First-principles data

| Compound | Symmetry | System | Functional | Displacement of Ti from the lattice site [Å] |
|---|---|---|---|---|
| 3C-GaP | - | Ti substituting for Ga, in the q = +1 charge state | DFT-r2SCAN | 0.00 |
| wurtzite AlN | P63mc | Ti on Al's site, neutral, 1 unpaired electron | DFT-r2SCAN | 0.12 |
| MgO | Fm-3m | Ti on Mg's site, charge +2 | DFT-r2SCAN | 0.00 |